Sc4Sb3Se (Pmm2); DFT (r2SCAN); elastic constant (C44): 61.9 GPa; elastic constant (C55): 35.3 GPa; elastic constant (C66): 60.6 GPa
BiInIrO6 (P-31c); DFT (r2SCAN); elastic constant (C11): 238 GPa; elastic constant (C12): 121 GPa; elastic constant (C13): 87.0 GPa; elastic constant (C33): 118 GPa; elastic constant (C44): 68.3 GPa; elastic constant (C15): 13.8 GPa
HgC2NH2I2 (P-1); r²SCAN+rVV10; elastic constant (C24): -2.1 GPa; elastic constant (C25): -1.9 GPa; elastic constant (C26): -1.6 GPa; elastic constant (C34): -0.2 GPa; elastic constant (C35): 1.7 GPa; elastic constant (C36): 1.0 GPa
Sc2TaCo3 (Cmmm); DFT (r2SCAN); elastic constant (C11): 247 GPa; elastic constant (C12): 87.6 GPa; elastic constant (C13): 77.4 GPa; elastic constant (C22): 238 GPa; elastic constant (C23): 78.4 GPa; elastic constant (C33): 256 GPa
V4MoS8 (P63/mmc); DFT (r2SCAN); elastic constant (C11): 174 GPa; elastic constant (C12): 30.6 GPa; elastic constant (C13): 35.6 GPa; elastic constant (C33): 151 GPa; elastic constant (C44): 60.6 GPa
β-tungsten; DFT (r2SCAN); elastic constant (C11): 629 GPa; elastic constant (C12): 159 GPa; elastic constant (C44): 103 GPa
NaP15 (P-1); r²SCAN+rVV10; elastic constant (C45): -2.8 GPa; elastic constant (C46): -3.0 GPa; elastic constant (C56): -3.4 GPa
Zn2Sn3O8 (C2/m); DFT (r2SCAN); elastic constant (C11): 152 GPa; elastic constant (C12): 101 GPa; elastic constant (C13): 99.1 GPa; elastic constant (C22): 309 GPa; elastic constant (C23): 104 GPa; elastic constant (C33): 262 GPa
Mn2ScInO6 (R3); r²SCAN+U; elastic constant (C11): 303 GPa; elastic constant (C12): 151 GPa; elastic constant (C13): 112 GPa; elastic constant (C33): 232 GPa; elastic constant (C44): 74.1 GPa; elastic constant (C14): 8.3 GPa
ordered Hf0.5Zr0.5Ir (Cmcm); DFT (r2SCAN); elastic constant (C11): 267 GPa; elastic constant (C12): 148 GPa; elastic constant (C13): 196 GPa; elastic constant (C22): 307 GPa; elastic constant (C23): 156 GPa; elastic constant (C33): 305 GPa
TaRuAs (Pnma); DFT (r2SCAN); elastic constant (C11): 351 GPa; elastic constant (C12): 216 GPa; elastic constant (C13): 169 GPa; elastic constant (C22): 325 GPa; elastic constant (C23): 198 GPa; elastic constant (C33): 425 GPa
Zr3As2 (Pnma); DFT (r2SCAN); elastic constant (C44): 84.9 GPa; elastic constant (C55): 70.0 GPa; elastic constant (C66): 83.6 GPa
V12MoGe3 (Pmmm); DFT (r2SCAN); elastic constant (C11): 316 GPa; elastic constant (C12): 131 GPa; elastic constant (C13): 143 GPa; elastic constant (C22): 329 GPa; elastic constant (C23): 140 GPa; elastic constant (C33): 320 GPa
Ni5AlP2 (Immm); DFT (r2SCAN); elastic constant (C11): 245 GPa; elastic constant (C12): 139 GPa; elastic constant (C13): 141 GPa; elastic constant (C22): 265 GPa; elastic constant (C23): 128 GPa; elastic constant (C33): 310 GPa
Ruddlesden–Popper antiperovskite Li7O2Br3; DFT (r2SCAN); elastic constant (C11): 80.4 GPa; elastic constant (C12): 25.2 GPa; elastic constant (C13): 24.8 GPa; elastic constant (C33): 51.6 GPa; elastic constant (C44): 30.1 GPa; elastic constant (C66): 38.1 GPa
grossite calcium dialuminate; DFT (r2SCAN); elastic constant (C46): 10.9 GPa